Task: estimate the transition-state theory on r2SCAN+rVV10 result for the reaction MoCl5 → MoCl4* + Cl* on amorphous HfO<sub>2</sub> with 6.7×10¹⁴ OH/cm² (1.19 nm² slab cell, gas phase at 10 Pa) (remark: this method missed its lab check on sticking probabilities; includes a rearrangement of the surface; one patch of a glass that a learned potential made; other bonds change too).
Answer: log10(r<sub>net</sub> / s⁻¹) per site at 150 °C, competing reactions neglected 4.2, log10(r<sub>net</sub> / s⁻¹) per site at 250 °C, competing reactions neglected 4.1, log10(r<sub>net</sub> / s⁻¹) per site at 350 °C, competing reactions neglected 4.1 and log10(r<sub>net</sub> / s⁻¹) per site at 450 °C, competing reactions neglected 3.9

Task: estimate the transition-state theory on rev-vdW-DF2//r2SCAN+rVV10 result for the reaction Ru(tmm)(CO)3 → C7H5O3Ru* + H* (by C-H scission; Ru(tmm)(CO)3 = tricarbonyl(trimethylenemethane)ruthenium) at a full inhibitor layer of HCOOH (bound by HCOOH → CHO2* + ½ H2; 7.6 per nm²), less one molecule per cell, on bare (0001) face of ruthenium (1.57 nm² slab cell, gas phase at 10 Pa) (remark: not checked against measurements; an unconfirmed saddle; assumes that the H is carried off; the inhibitors move aside, over an unknown barrier; with estimated vibrations).
Answer: log10(r<sub>net</sub> / s⁻¹) per site at 150 °C, competing reactions neglected -14.7, log10(r<sub>net</sub> / s⁻¹) per site at 250 °C, competing reactions neglected -12.1 and log10(r<sub>net</sub> / s⁻¹) per site at 350 °C, competing reactions neglected -10.4

Task: estimate the transition-state theory on ωB97M-V//r2SCAN+rVV10 result for the reaction SiH3Cl → SiH3* + Cl* (opening one of the surface's Si-O bonds) on dehydrated surface of amorphous SiO<sub>2</sub> bearing strained, exposed Si centers and 1.4 free OH groups per square nanometer (1.45 nm² slab cell, gas phase at 10 Pa) (remark: r2SCAN+rVV10 missed its lab check on sticking probabilities; an unconfirmed saddle; one patch of a glass that a learned potential made; the product can fall back, so it assumes a further step that takes 1 s; the slab has a lower form; with estimated vibrations).
Answer: log10(r<sub>net</sub> / s⁻¹) per site at 150 °C, competing reactions neglected 1.2, log10(r<sub>net</sub> / s⁻¹) per site at 250 °C, competing reactions neglected -0.2, log10(r<sub>net</sub> / s⁻¹) per site at 350 °C, competing reactions neglected -2.1 and log10(r<sub>net</sub> / s⁻¹) per site at 450 °C, competing reactions neglected -3.6

Task: estimate the transition-state theory on optB88-vdW//r2SCAN+rVV10 result for the reaction MoO2Cl* + H2 → MoHO2* + HCl on amorphous TiO2 with 4.1 OH per nm², carrying the product of O-H* + MoO2Cl2 → O-MoO2Cl* + HCl (1.46 nm² cell, gas at 10 Pa) (remark: not checked against measurements; one patch of a glass that a learned potential made; the precursor's own reaction is doubtful).
Answer: log10(r<sub>net</sub> / s⁻¹) per site at 150 °C, competing reactions neglected -12.9, log10(r<sub>net</sub> / s⁻¹) per site at 250 °C, competing reactions neglected -10.0, log10(r<sub>net</sub> / s⁻¹) per site at 350 °C, competing reactions neglected -8.0 and log10(r<sub>net</sub> / s⁻¹) per site at 450 °C, competing reactions neglected -6.6

Q: What does transition-state theory on r2SCAN+rVV10 give for the reaction Hf(NMe2)4 → C8H23HfN4* + H* (by C-H scission; Hf(NMe2)4 = tetrakis(dimethylamido)hafnium) at a full inhibitor layer of ethanol (bound by EtOH → C2H5O* + ½ H2; 6.7 per nm²) on bare W(110) (1.48 nm² cell, gas at 10 Pa) (remark: not checked against measurements; a product has no bond to the surface, and might desorb; an unconfirmed saddle; assumes that the H is carried off; the inhibitors move aside, over an unknown barrier; with estimated vibrations)?
A: The log10(r<sub>net</sub> / s⁻¹) per site at 150 °C, competing reactions neglected is -22.5, the log10(r<sub>net</sub> / s⁻¹) per site at 250 °C, competing reactions neglected is -19.5 and the log10(r<sub>net</sub> / s⁻¹) per site at 350 °C, competing reactions neglected is -17.4.

Q: What does transition-state theory on optB88-vdW//r2SCAN+rVV10 give for the reaction HfCp(NMe2)3 → C11H22HfN3* + H* (by C-H scission; HfCp(NMe2)3 = (cyclopentadienyl)tris(dimethylamido)hafnium) at a full inhibitor layer of pyrrole (bound by pyrrole → C4H4N* + ½ H2; 4.0 per nm²) on bare (111) face of copper (1.48 nm² slab cell, gas phase at 10 Pa) (remark: not checked against measurements; a product has no bond to the surface, and might desorb; an unconfirmed saddle; assumes that the H is carried off; the inhibitors move aside, over an unknown barrier; with estimated vibrations)?
A: The log10(r<sub>net</sub> / s⁻¹) per site at 150 °C, competing reactions neglected is -0.9, the log10(r<sub>net</sub> / s⁻¹) per site at 250 °C, competing reactions neglected is -1.2 and the log10(r<sub>net</sub> / s⁻¹) per site at 350 °C, competing reactions neglected is -1.4.

Task: estimate the transition-state theory on rev-vdW-DF2//r2SCAN+rVV10 result for the reaction O-[C3H9Si]* + MoCl5 → O-MoCl4* + [C3H9Si]Cl at a full inhibitor layer of (dimethylamino)trimethylsilane (bound by SiMe3(NMe2) + H* → SiC3H9* + C2H7N; 2.0 per nm²) on OH- and NH-terminated β-Si<sub>3</sub>N<sub>4</sub>(0001) (6.0 OH/nm², 6.0 NH/nm²) (1.50 nm² slab cell, gas phase at 10 Pa) (remark: not checked against measurements; from a constrained structure, not a true saddle; the separated products may be too high; the slab has a lower form; with estimated vibrations).
Answer: log10(r<sub>net</sub> / s⁻¹) per site at 250 °C, competing reactions neglected -17.4, log10(r<sub>net</sub> / s⁻¹) per site at 400 °C, competing reactions neglected -13.7 and log10(r<sub>net</sub> / s⁻¹) per site at 550 °C, competing reactions neglected -11.2

Task: estimate the transition-state theory on optB88-vdW//r2SCAN+rVV10 result for the reaction MoCl5 → MoCl4* + Cl* at a full inhibitor layer of aniline (bound by aniline → C6H6N* + H*; 2.7 per nm²), less one molecule per cell, on bare NiSi(010), in the setting Pnma, whose b is the shortest axis (1.13 nm² cell, gas at 10 Pa) (remark: not checked against measurements; an upper limit; other bonds change too; the slab has a lower form; with estimated vibrations).
Answer: log10(r<sub>net</sub> / s⁻¹) per site at 250 °C, competing reactions neglected 4.1, log10(r<sub>net</sub> / s⁻¹) per site at 400 °C, competing reactions neglected 4.1 and log10(r<sub>net</sub> / s⁻¹) per site at 550 °C, competing reactions neglected 4.0

Task: estimate the transition-state theory on r2SCAN+rVV10 result for the reaction MoOCl4 → MoOCl3* + Cl* at a full inhibitor layer of butanal (bound by butanal → C4H7O* + ½ H2; 5.9 per nm²) on bare Mo(110) (1.54 nm² cell, gas at 10 Pa) (remark: not checked against measurements; an unconfirmed saddle; each molecule is taken to wait as the bound ion; the adsorbed precursor is ionized, so this holds only at about one per cell; the inhibitors move aside, over an unknown barrier; the product can fall back, so it assumes a further step that takes 1 s; with estimated vibrations).
Answer: log10(r<sub>net</sub> / s⁻¹) per site at 250 °C, competing reactions neglected -9.5, log10(r<sub>net</sub> / s⁻¹) per site at 400 °C, competing reactions neglected -7.6 and log10(r<sub>net</sub> / s⁻¹) per site at 550 °C, competing reactions neglected -7.1

Q: What does transition-state theory on optB88-vdW//r2SCAN+rVV10 give for the reaction O-H* + MoCl5 → O-MoCl4* + HCl at a full inhibitor layer of (dimethylamino)trimethylsilane (bound by SiMe3(NMe2) + H* → SiC3H9* + C2H7N; 2.7 per nm²) on amorphous Al2O3 with 7.2 OH per nm² (1.11 nm² cell, gas at 10 Pa) (remark: not checked against measurements; one patch of a glass that a learned potential made; the slab has a lower form; with estimated vibrations)?
A: The log10(r<sub>net</sub> / s⁻¹) per site at 250 °C, competing reactions neglected is -4.3, the log10(r<sub>net</sub> / s⁻¹) per site at 400 °C, competing reactions neglected is -3.6 and the log10(r<sub>net</sub> / s⁻¹) per site at 550 °C, competing reactions neglected is -3.1.

Task: estimate the transition-state theory on HSE06-D3(BJ)//r2SCAN+rVV10 result for the reaction O-H* + MoCl5 → O-MoCl4* + HCl at a full inhibitor layer of aniline (bound by aniline + OH* → C6H6N* + H2O; 2.3 per nm²), less one molecule per cell, on hydroxylated ZrO<sub>2</sub>(-111) in the monoclinic phase, with 4.5 bridging OH/nm² (1.33 nm² slab cell, gas phase at 10 Pa) (remark: not checked against measurements; its electronic state is in doubt; with estimated vibrations).
Answer: log10(r<sub>net</sub> / s⁻¹) per site at 250 °C, competing reactions neglected 4.1, log10(r<sub>net</sub> / s⁻¹) per site at 400 °C, competing reactions neglected 4.1 and log10(r<sub>net</sub> / s⁻¹) per site at 550 °C, competing reactions neglected 4.0

Q: What does transition-state theory on optB88-vdW//r2SCAN+rVV10 give for the reaction MoCl5 → MoCl4* + Cl* at a full inhibitor layer of 1,2,4-triazole (bound by triazole → C2H2N3* + ½ H2; 5.6 per nm²) on clean TiN(100) surface (1.78 nm² slab cell, gas phase at 10 Pa) (remark: not checked against measurements; its electronic state is in doubt; the product can fall back, so it assumes a further step that takes 1 s; with estimated vibrations)?
A: The log10(r<sub>net</sub> / s⁻¹) per site at 250 °C, competing reactions neglected is -7.5, the log10(r<sub>net</sub> / s⁻¹) per site at 400 °C, competing reactions neglected is -7.1 and the log10(r<sub>net</sub> / s⁻¹) per site at 550 °C, competing reactions neglected is -8.4.

Q: What does transition-state theory on r2SCAN+rVV10 give for the reaction [C6H6N]* + MoO2Cl2 → Cl* + [C6H6N]MoO2Cl at a full inhibitor layer of aniline (bound by aniline + OH* → C6H6N* + H2O; 2.7 per nm²) on a-MoO<sub>3</sub> with 4.1 OH/nm² (Mo native oxide model) (1.46 nm² slab cell, gas phase at 10 Pa) (remark: not checked against measurements; an unconfirmed saddle; one patch of a glass that a learned potential made; with estimated vibrations)?
A: The log10(r<sub>net</sub> / s⁻¹) per site at 250 °C, competing reactions neglected is -4.9, the log10(r<sub>net</sub> / s⁻¹) per site at 400 °C, competing reactions neglected is -4.0 and the log10(r<sub>net</sub> / s⁻¹) per site at 550 °C, competing reactions neglected is -3.5.